DFT results

Task: estimate the Stillinger-Weber (force field) result for monoclinic ZnHg4CdSe3Te3 (Cm, no. 8).
Answer: G_VRH 19.08 GPa, Young's modulus (Voigt–Reuss–Hill average) 50.77 GPa, highest phonon frequency at q = 0 for the cell used in the calculation 283.6 cm-1, mixing energy relative to Cd5ZnSe3Te3 and Hg5ZnSe3Te3 in the Cm structure -5.537 meV per atom, polycrystalline Poisson's ratio ν (Hill average) 0.331 and longitudinal wave speed cL in a polycrystal 3.188 km/s

Task: estimate the PET-OMAD-S (machine-learned potential) result for monoclinic Mo7WN8 (P2/m, no. 10).
Answer: G_VRH 182.0 GPa, Young's modulus (Voigt–Reuss–Hill average) 464.9 GPa and polycrystalline Poisson's ratio ν (Hill average) 0.277

Q: What does PET-MAD-S 1.6+D3(BJ) (machine-learned potential) give for monoclinic MoW3S2O6 (Cm, no. 8)?
A: The G_VRH is 53.00 GPa, the Young's modulus (Voigt–Reuss–Hill average) is 137.6 GPa, the highest phonon frequency at q = 0 for the cell used in the calculation is 724.9 cm-1, the mixing energy relative to W3MoS8 and W3MoO8 in the Imm2 structure is 30.95 meV per atom and the polycrystalline Poisson's ratio ν (Hill average) is 0.298.

Q: What does SevenNet-l3i5 (machine-learned potential) give for rhombohedral In2PSb (R3m, no. 160)?
A: The G_VRH is 18.90 GPa, the Young's modulus (Voigt–Reuss–Hill average) is 49.48 GPa, the C11 is 68.25 GPa, the C12 is 29.94 GPa, the C13 is 27.97 GPa and the C33 is 80.48 GPa.